First-principles data

crystal	symmetry	system	method	remark	result
cubic Y₄Bi₃	I-43d	neutral bismuth self-interstitial, 28-atom cell	LAK	-	DOS within ~0.4 eV of E_F 0.749 states/eV per atom
PtSn4-type IrSn₄	-	(010)-oriented surface, 23.0 Å film	HSE06	doubtful: it includes the strain energy of another functional's geometry	E_surf 0.7 J m-2
rhombohedral Sc₄Au₂CuGa	R-3m	(11-20)-oriented surface, 4.7 Å film	HSE06	-	DOS within ~0.2 eV of E_F 0.534 states/eV per atom
In5Ga2P7	P1	Sn substituting for In (site 3 of 5), 1 in 10	r2SCAN	doubtful	ΔE_sub 1.5 eV
tetragonal ScZrIn	I4mm	(100)-oriented surface, 6.6 Å film	LDA	-	WF 3.1 eV
Y2Sc5InN8	R3m	-	DD-r2SCANH	-	calculated largest energy gap near the Fermi level 1.239 eV; calculated E_gap (HOMO-LUMO) 1.239 eV
orthorhombic BaY₃Ru	Pmma	(001)-oriented surface, 13.3 Å film	r2SCAN+SOC	-	E_surf 0.6 J m-2
trigonal ordered Sc₀.₂₅In₀.₂₅Al₀.₅N	P3m1	neutral missing nitrogen atom (next to 3 Al and 1 In), 32-atom cell, from the pure elements	TPSS	doubtful: it includes the strain energy of another functional's geometry	energy of formation 4.1 eV